First-principles data

r2SCAN+rVV10//rev-vdW-DF2 predicts that the reaction Ta(NH3)Cl* → Ta(NH2)Cl* + H* on N-terminated ε-TaN(10-11) (remark: this method puts whole depositions too far uphill) has an energy change of the surface reaction, each species adsorbed on its own of -1.64 eV. r2SCAN+rVV10 gives the reaction BuCCH → C6H9* + H* (by C-H scission; BuCCH = 1-hexyne) on clean Mo(110) (A = 1.12 nm² per cell) (remark: not checked against measurements) a reaction energy to the adsorbed products, relative to the separated reactants of -4.71 eV. optB88-vdW//r2SCAN+rVV10 gives the reaction [C6H7N]* + Ru(tmm)(CO)3 → [C6H7N]Ru(tmm)(CO)2* + CO (Ru(tmm)(CO)3 = tricarbonyl(trimethylenemethane)ruthenium) at a full inhibitor layer of aniline (bound by aniline → aniline*; 1.8 per nm²) on clean Pt(111) (A = 1.67 nm² per cell) (remark: not checked against measurements) a reaction energy to the adsorbed products, relative to the separated reactants of -1.59 eV. RPBE//r2SCAN+rVV10 gives the reaction CH3* + H* → CH4(g) (recombinative desorption) at two neighbouring top atoms (Ga-CH3 and Ga-H) on otherwise H-terminated Al0.25Ga0.75N(0001) (three-quarters of the surface atoms H-terminated, A = 1.04 nm² per cell) (remark: not checked against measurements; one random arrangement of the alloy) an E_rxn to fully separated products of 1.45 eV, an energy of reaction to the adsorbed products (desorption not included) of 1.66 eV and an E_des (product) of -0.22 eV.